Calculated properties

compound, case, theory, remark, result
"(2×2)-O/Ru(0001) (0.25 ML, hcp hollow)", "surface Ru atom (bonded to 2 O and 9 Ru, and to Ti of the adsorbate; 1.3 Å below the adsorbate-free surface's top heavy atom) beside reacted TiCl4 (split into Cl3Ti (on O and Ru) and Cl (on Ru)), coverage = 0.99/nm2", PBEsol ΔSCF on r2SCAN+rVV10 geometries, "its lab check passed, but had no case like this; other products may be lower", "Ru 3d5/2 binding energy (referenced to the Fermi level, calibrated to one measured line) 279.96 eV; ΔBE(Ru 3d5/2) vs. the substrate peak -0.03 eV"
low-density amorphous InGaZnO4 (5.24 g/cm³), "O atom (bonded to 2 In and 2 Zn; 3.42 Å from the defect) at an O vacancy holding two H (charge +2; as one H on metal and a hydroxyl; the missing O was bonded to 1 In, 1 Ga and 1 Zn; nearest metals Ga at 1.6 Å, Zn at 2.0 Å, Zn at 3.0 Å, In at 3.0 Å and In at 3.6 Å)", LAK on r2SCAN geometries, such values missed their lab check; a learned potential made the glass, ¹⁷O C_Q -1.49 MHz